First-principles data

formula & symmetry & system & theory & remark & relaxed work of separation W$_{sep}$ in the 1×1 surface cell (both surfaces combined) [J/m^2] & unrelaxed cleavage energy (total for both faces) [J/m^2] & peak cohesive stress in unrelaxed cleavage, approximated by the stress at r2SCAN's peak-stress opening [GPa] \\
\hline
Pd2Al3 & P-3m1 & cleavage on the (01-12) plane, D513 structure, cut between atomic planes 1.93 Å apart, with Pd and Al outermost on both sides & PBEsol on rescaled r2SCAN geometries & not checked against measurements; the indices depend on the axes' setting, which may be turned 180° about c from the usual one & 3.35 & 3.45 & 22.3 \\